Crystal; System; Functional; Remark; Energy of the heaped or upright form relative to the flat-lying form [eV]
cluster of 6 nickel atoms on hydroxylated monoclinic HfO2(-111) with terminal and bridging OH densities of 2.3 and 2.3 per nm²; no reaction with the surface; HSE06+D3(BJ)//r²SCAN+rVV10; the same calculation in r2SCAN+rVV10 missed its lab check; -0.58